Simulation summary

We ran N12 on Mo1 Ta11 (Cmmm, orthorhombic) and found that its calculated electronic band gap is 0.0 eV.
When Al2SeS (R3m) is calculated with r2SCAN+rVV10, the heat of formation is -0.9 eV/atom.